Calculated properties

Y$_{10}$Ga$_3$Te$_3$ [P$\bar{6}$2m] / r²SCAN / heat of formation -0.89 eV atom⁻¹